DFT results

At the AM05 level, ordered Ge0.2Si0.8 (space group C2/m, #12) (remark: doubtful: it includes the strain energy of another functional's geometry) shows an E_f of 0.0 eV/atom.
According to PW91, PtPdGeSi (space group Pmc2_1, #26) (remark: doubtful: it includes the strain energy of another functional's geometry) has an E_f of -0.5 eV/atom.
At the DFT-LDA level, a two-dimensional crystal of antimony selenide shows an E_f of -0.2 eV/atom.
According to RPBE, Si3C2Sn (space group Cm) (remark: doubtful: it includes the strain energy of another functional's geometry) has an E_f of 0.6 eV/atom.
According to PET-MAD-S 1.6 (machine-learned potential), Rb2AgInBrCl5 (space group I4mm, #107) has an E_f of -1.6 eV/atom.
According to DFT (r2SCAN), ordered Sn0.5Si0.5O2 (space group Pmn2_1, #31) (remark: doubtful: it includes the strain energy of another functional's geometry) has an E_f of -2.3 eV/atom.
At the PBE+D3(BJ) level, a two-dimensional crystal of germanium diselenide (space group P-3m1, #164) (1-layer slab) shows an E_f of -0.1 eV/atom.
At the AM05 level, ScInGa3AlN6 (space group Cm, #8) shows an E_f of -0.8 eV/atom.
According to r2SCAN+rVV10, TaV5N6 (space group P-62m, #189) (remark: doubtful: it includes the strain energy of another functional's geometry) has an E_f of -1.3 eV/atom.
According to MACE-MPA-0 (machine-learned potential), NaH4N3C3O4 (space group P-1, #2) (remark: doubtful: it includes the strain energy of another functional's geometry) has an E_f of -1.0 eV/atom.
According to DFT (PBEsol), LaAc3 (space group Pm-3m, #221) has an E_f of 0.0 eV/atom.
According to optB88-vdW, ordered Hf0.8Zr0.2N (space group Immm, #71) (remark: doubtful: it includes the strain energy of another functional's geometry) has an E_f of -2.0 eV/atom.